DFT results

We ran DD-PBE0 on HSE06 geometries on In on Si's site in 4H-SiC (space group P63mc) (4H polytype, charge 0, spin 1/2, on the hexagonal site of Si, about C1 symmetry, nucleus: C with 4 Si at 1.88 to 1.89 Å, 5.93 Å from the atom with the most spin) and found that its isotropic ¹³C hyperfine coupling a is 6.76 MHz, its axial ¹³C hyperfine coupling b (A∥ = a + 2b) is 8.81 MHz and its net spin on the atom (in its Voronoi cell) is 0.077 electrons.